{"formula": "BiIn2Te4", "sg": "I4/m, #87", "xc": "derived from Berry phases for the Born charges (r2SCAN+rVV10)", "mean Born charge of Bi [e]": 3.88}